DFT results

According to r2SCAN, a neutral Ru antisite on the Zr site (next to 6 Ni, 1 Ru, 5 V and 4 Zr) in Ni3RuV4Zr4 [Amm2] (36-atom cell) has a mean density of states in a window of roughly ±0.4 eV centred on E_F of 1.021 states/eV per atom.
According to r2SCAN, Ru substituting for Ti in gamma-TiAl [P4/mmm] (1 in 16) has a mean density of states in a window of roughly ±0.4 eV centred on E_F of 0.783 states/eV per atom.
At the r²SCAN+rVV10 level, a neutral Te vacancy (6-fold site) in GeBiTe3 [P-1] (30-atom cell) shows a mean density of states in a window of roughly ±0.4 eV centred on E_F of 0.405 states/eV per atom.
At the HSE06 level, an isolated sheet of Cu2Sb2S5 shows a mean density of states in a window of roughly ±0.4 eV centred on E_F of 0.417 states/eV per atom.
At the PBEsol level, F incorporated on the O sublattice (3-fold site) in AuPt2CaO6 [C2/m] (1 in 18) shows a mean density of states in a window of roughly ±0.4 eV centred on E_F of 0.302 states/eV per atom.
At the r²SCAN+SOC level, a neutral C vacancy (next to 5 Ta and 1 Ti) in VTiTa3C5 [I4mm] (50-atom cell) shows a mean density of states in a window of roughly ±0.4 eV centred on E_F of 0.376 states/eV per atom.
According to PBEsol, Ta incorporated on the Sc sublattice (14-fold site) in ZnNiPt2Sc4 [R-3m] (1 in 16) has a mean density of states in a window of roughly ±0.4 eV centred on E_F of 0.718 states/eV per atom.
At the HSE06 level, Ge incorporated on the As sublattice (8-fold site) in Ti4Zr3As4 [Immm] (8.33% Ge) shows a mean density of states in a window of roughly ±0.4 eV centred on E_F of 0.452 states/eV per atom.
At the PBEsol level, a neutral Ti vacancy in Al5Co4Ti [P4/mmm] (40-atom cell) shows a mean density of states in a window of roughly ±0.4 eV centred on E_F of 0.566 states/eV per atom.
At the PBEsol+SOC level, Sb incorporated on the S sublattice in UPS [P4/nmm] (25% Sb) (remark: doubtful) shows a mean density of states in a window of roughly ±0.4 eV centred on E_F of 1.508 states/eV per atom, a net spin magnetisation per cell of 5.033 Bohr magnetons, a max. atomic spin moment m_s of 1.542 Bohr magnetons and a maximum absolute m_orb over all atomic sites of 2.109 Bohr magnetons.
According to WC, Ti3Sc5N8 [R-3m] has a mean density of states in a window of roughly ±0.4 eV centred on E_F of 0.267 states/eV per atom.
At the rVV10 level, Au substituting for Si in 1T-SiTe2 [P-3m1] (11.1% Au) shows a mean density of states in a window of roughly ±0.4 eV centred on E_F of 0.486 states/eV per atom.
According to r2SCAN, Pt incorporated on the Rh sublattice in L12 Rh3Nb (16.7% Pt) (remark: doubtful: the average over energy may be far from the value at the Fermi level itself, and can even change the other way) has a mean density of states in a window of roughly ±0.4 eV centred on E_F of 0.573 states/eV per atom.
According to TM, a neutral P vacancy in MnPdP [P4/nmm] (24-atom cell) has a mean density of states in a window of roughly ±0.4 eV centred on E_F of 0.481 states/eV per atom, a spin polarisation near the Fermi level of -26.22 %, a net spin magnetisation per cell of 18.33 Bohr magnetons and a max. atomic spin moment m_s of 2.576 Bohr magnetons.
At the optB88-vdW level, a neutral interstitial H atom in GaCrMg14 [P-6m2] (32-atom cell) shows a mean density of states in a window of roughly ±0.4 eV centred on E_F of 0.387 states/eV per atom, a spin polarisation near the Fermi level of -10.49 %, a net spin magnetisation per cell of 7.447 Bohr magnetons and a max. atomic spin moment m_s of 4.045 Bohr magnetons.
According to HSE06, Hf substituting for Zr (13-fold site) in Zr6CoSn2 [P-62m] (1 in 18) has a mean density of states in a window of roughly ±0.4 eV centred on E_F of 0.742 states/eV per atom.
At the r2SCAN level, Au substituting for Cu (site 4 of 4) in RhPt4Cu7 [P-3m1] (14.3% Au) shows a mean density of states in a window of roughly ±0.4 eV centred on E_F of 0.563 states/eV per atom.
According to rVV10, Rh incorporated on the Ti sublattice in 1T-TiS2 [P-3m1] (1 in 9) has a mean density of states in a window of roughly ±0.4 eV centred on E_F of 0.267 states/eV per atom.
According to LDA, Zn4Rh6SrBa [P6/mmm] has a mean density of states in a window of roughly ±0.4 eV centred on E_F of 1.119 states/eV per atom.
At the HSE12s level, ordered Hf0.5Ti0.5Te3 [P1] shows a mean density of states in a window of roughly ±0.4 eV centred on E_F of 0.270 states/eV per atom.
According to LDA, In incorporated on the Au sublattice in AuRh2Y5 [Fmmm] (1 in 4) has a mean density of states in a window of roughly ±0.4 eV centred on E_F of 0.926 states/eV per atom.
According to vdW-DF-C09, a neutral Au-on-Ca antisite in CaYAu2Ga4 [Amm2] (32-atom cell) has a mean density of states in a window of roughly ±0.4 eV centred on E_F of 0.324 states/eV per atom.
According to r2SCAN, a neutral C vacancy (next to 6 Ti) in HfTi4C2N3 [R3m] (40-atom cell) has a mean density of states in a window of roughly ±0.4 eV centred on E_F of 0.331 states/eV per atom.
At the vdW-DF-cx level, In substituting for Mo (site 1 of 3) in V3Mo5N8 [P-6m2] (20% In) shows a mean density of states in a window of roughly ±0.4 eV centred on E_F of 0.473 states/eV per atom, a spin polarisation near the Fermi level of 8.78 %, a net spin magnetisation per cell of 0.889 Bohr magnetons and a max. atomic spin moment m_s of 0.682 Bohr magnetons.
According to AM05, Zn3Ru6VNb2 [Immm] has a mean density of states in a window of roughly ±0.4 eV centred on E_F of 0.823 states/eV per atom.
At the r2SCAN level, Li incorporated on the Pd sublattice (next to 4 Ag, 2 La and 6 Pd) in Ag2Pd5La [C2/m] (1 in 20) shows a mean density of states in a window of roughly ±0.4 eV centred on E_F of 0.230 states/eV per atom.
According to BEEF-vdW, S substituting for Se (site 3 of 6) in Hf2Se3 [Cc] (1 in 24) has a mean density of states in a window of roughly ±0.4 eV centred on E_F of 0.439 states/eV per atom.
At the LDA level, NbS2 [P-6m2] shows a mean density of states in a window of roughly ±0.4 eV centred on E_F of 0.724 states/eV per atom.
At the GAM level, a neutral N interstitial in Ba2AuIn3Al4 [P-4m2] (30-atom cell) shows a mean density of states in a window of roughly ±0.4 eV centred on E_F of 0.361 states/eV per atom.
At the LDA level, Heusler Ni2MgSb shows a mean density of states in a window of roughly ±0.4 eV centred on E_F of 0.457 states/eV per atom.
At the PBEsol level, Y incorporated on the Ba sublattice (11-fold site) in InBa2Te4 [P2_1/m] (1 in 8) (remark: doubtful) shows a mean density of states in a window of roughly ±0.4 eV centred on E_F of 0.133 states/eV per atom.
At the r2SCAN level, a neutral Co vacancy in Sc6RuCo [I4/mmm] (32-atom cell) shows a mean density of states in a window of roughly ±0.4 eV centred on E_F of 0.853 states/eV per atom, a spin polarisation near the Fermi level of 31.59 % and a max. atomic spin moment m_s of 1.225 Bohr magnetons.